Formula  Symmetry  System  Theory  Remark  Result
tetragonal Sr₂RuS₄  #139  at 1 GPa  revTPSS  -  volume 22.4 Å³/atom
cubic LaHg₂Al  #225  -  r2SCAN  -  bulk modulus 65 GPa
Sc2Rh4Ag2B  I4/mmm  -  PBEsol  without LO-TO splitting  top optical phonon 606 cm-1
monoclinic Pb₃Ti₂SnO₉  #8  -1.5% uniaxial strain along [001]  PBEsol  -  calculated smallest direct gap 2.581 eV
hexagonal La₂AsTe  #194  -  HSE12  -  calculated band gap 0.00 eV
Co5Pt4  I4/mmm  -  r2SCAN  -  net moment 1.27 μB/atom
C11b niobium disilicide  -  +4.5% shear strain between [100] and [001]  r²SCAN+SOC  -  density of states within about 0.2 eV of the Fermi level 0.291 states/eV per atom; mean Fermi velocity 7.244 10⁵ m/s
orthorhombic In₂Al₃N₄Sb  #44  -  optB88-vdW  -  calculated band gap 0.00 eV
rhombohedral Zn₇S₅SeTe  #160  -  PBEsol  -  density of states within about 0.4 eV of the Fermi level 0.147 states/eV per atom
tetragonal HfZr₂Mg₃  #139  -  PBEsol  -  volume 21.0 Å³/atom
triclinic C₁₀H₆Te₂  #2  -3.6% biaxial strain in the (001) plane  HSE06+D3  -  calculated band gap 2.59 eV
hexagonal HfNi₇  #187  +3.6% shear strain between [1-100] and [0001]  PBEsol+DMFT  -  largest lasting moment of a d shell in the paramagnet 0.280 μB; largest instantaneous moment of a d shell 1.048 μB; mass enhancement of the quasiparticles 1.789